Simulation summary

Compound	Space group	Functional	Calculated lowest direct bandgap [eV]
K$_2$Ag$_2$GeS$_4$	Fddd, #70	HSE12s	2.929